{"formula": "pristine Ni(111)", "case": "ordered monolayer of the thiol C10H5F17S (R-SH → RS* + ½ H2, R = 1H,1H,2H,2H-perfluorodecyl), coverage 3.21 molecules nm⁻², 1 per surface cell", "xc": "BEEF-vdW on rev-vdW-DF2 geometries", "remark": "this kind of calculation missed its lab check; such changes were mostly too negative", "change in work function on coating [eV]": 0.12}